Computed values

formula, space group, case, method, remark, result, measured
Rb2Sr(SeO3)2, R-3m, -, r2SCAN+rVV10, -, formation enthalpy -1.78 eV/atom, -
Ti8Rh7Al15, Imm2, (010) face, r2SCAN, -, surface energy γ 2.06 J/m², -
B2 MnNi, -, copper in an interstitial position (Cu_i), r2SCAN, with the framework broken, binding energy for single-Cu insertion -4.44 eV, -
TiCoPt, I4mm, -, r2SCAN, -, formation enthalpy -0.59 eV/atom, -
KAu4Sn2, I-4c2, (100) face, the study of adsorption in HSE06+D4 (starting from r2SCAN's structures), -, E_ads(H) from HSE06+D4 -0.15 eV, -
Bi4TeS2, R-3m, -, rev-vdW-DF2, -, mass per unit volume 8.01 g/cm³; energy above the convex hull of competing phases 53 meV per atom; N(EF) 0.09 per eV per atom, density 8.23 g/cm³ (joséite)
Bi3AsSe3, P21/m, "neutral Se vacancy, Se-rich", r2SCAN, -, formation energy E_f 1.46 eV, -
AsTeSe4, C2/m, -, r2SCAN+D3, -, E_exfol 23.2 meV/Å^2; E_exf (no vdW term) 6.36 meV/Å^2, -
YRhSb, F-43m, NSP calculation, r2SCAN, -, average volume per atom 23.1 Å^3/atom, -
η-TiNi3, -, neutral nickel vacancy (VNi), r2SCAN with the RPA's correction, -, formation energy of a neutral Ni vacancy including the random phase approximation correction 1.94 eV, -
LaPdGa6, P4/mmm, -, r2SCAN+rVV10, -, compression modulus 92 GPa, -
Cs2MgTe2, Ibam, -, r2SCAN, -, magnetization M 0.00 Bohr magnetons per atom, -